Calculated properties

crystal	space group	method	result
CaLiAuAl	Cmc21	PET-OMat-S (machine-learned potential)	volume 21 Å³/atom
orthorhombic Al<sub>3</sub>Co<sub>2</sub>Ir	Cmmm	optB86b-vdW	density of states within about 0.2 eV of the Fermi level 0.448 states/eV per atom